formula, system, method, remark, "band velocity relative to the undoped band's (corrected for the array's band folding, at the Fermi surface)", spectral weight kept by the unfolded band (at the Fermi surface) [%], share of the band on Ce (at the Fermi surface) [%], share of the band on the replaced atom before doping (at the Fermi surface) [%]
Zn2SnO4 (P4122) with Ce/(Ce+Zn) = 3.12% (7.7×10²⁰ cm⁻³), "neutral dopant in a periodic supercell, site coordinated by 4 O, undoped r2SCAN lattice parameters, without SOC", TASK on r2SCAN geometries, not checked against measurements; the relaxation didn't fully converge, 0.98, 95, 1.3, 1.0